Computed values

Crystal & Space group & Functional & Average volume per atom [Å³/atom] \\
\hline
rhombohedral CdHgS$_2$ & R3m, #160 & HSE06 & 25.7 \\